Computed values

Task: estimate the HSE06+D3(BJ) result for an O vacancy near the interface between amorphous SiO2 and monolayer MoS2, SiO2 on top (4.1 Å into the amorphous SiO2 from interface 1, at a site bonded to 2 Si) (remark: one site in one model; a metastable level; includes a wider rearrangement of the stack; this method missed its lab check).
Answer: ε(+2/+1) − E_VBM (monolayer MoS2) 0.97 eV, EC − ε(+2/+1) for monolayer MoS2 1.15 eV, (+2/+1) charge transition level above the VBM of amorphous SiO2 3.69 eV and trap level (+2/+1) below EC of a-SiO2 3.78 eV

Q: What does HSE06+D3(BJ) give for an O vacancy with 2 La in place of 2 Hf beside it near the interface of amorphous HfO2 on monolayer MoS2 (1.1 Å into the amorphous HfO2 from interface 1) (remark: one site in one model; the defect moves or rebonds away from this site; a nearby site is lower; a lower state of another sort isn't counted; includes a wider rearrangement of the stack; involves a charge at which the stack's own anions bond to each other; this method missed its lab check)?
A: The ε(+2/+1) − E_VBM (monolayer MoS2) is 0.49 eV.

Task: estimate the r2SCAN+rVV10 result for an interstitial H defect in the near-interface region of an amorphous Al2O3/monolayer MoS2 stack (0.4 Å into the monolayer MoS2 from interface 1, bonded to 1 O at charge +1, bonded to 1 S at charge -1) (remark: one site in one model; one charge is only metastable; its depth differs with its charge; the same calculation in HSE06 missed its lab check).
Answer: ε(+1/-1) − E_VBM (monolayer MoS2) 2.58 eV